Computed values

DFT (PBEsol) predicts that WRh3 (space group No. 194) has a ρ_ph(300 K) in the ab plane of 20.48 μΩ-cm, a phonon resistivity ρ_ph parallel to c at room temperature of 16.96 μΩ-cm, an e-ph coupling constant of 0.372 and an electron MFP at room temperature of 6.992 nm.

BLYP predicts that ordered Mg0.5Cd0.5GeAs2 (space group No. 82) (-1% uniaxial strain along [100]) has a calculated bandgap of 0.2 eV.

HSEsol+SOC predicts that BaIrNiAs2 (space group No. 119) has a DOS within ~0.2 eV of E_F of 0.571 states/eV per atom.

DFT (r2SCAN) gives ordered GaAs0.8Sb0.2 (space group No. 119) a lowest zone-center optical phonon frequency (negative if imaginary) of 53.80 cm-1, a lattice thermal conductivity at room temperature, averaged over x, y and z of 24.09 W/m-K, an in-plane (⊥ c) lattice thermal conductivity at room temperature of 27.55 W/m-K and a Tr(κ_L)/3 at room temperature with zero isotopic mass variance of 24.60 W/m-K.

DFT (r2SCAN) gives InGa2BSb4 (space group No. 6) (+2% biaxial strain in the (001) plane) a cell volume per atom of 28 A^3/atom.

hybrid DFT (HSE06) predicts that ordered Mg0.5Cd0.25Zn0.25O (space group No. 115) has a calculated direct gap E_g,dir of 2.920 eV.

hybrid DFT (HSE06) gives RbLaSeTe (space group No. 160) (on the lattice of CsLaSeTe) a calculated direct gap E_g,dir of 2.991 eV.

PET-OMAD-S (machine-learned potential) predicts that Au2CdSnS4 (space group No. 121) has a lowest zone-center optical phonon frequency (negative if imaginary) of -35.02 cm-1.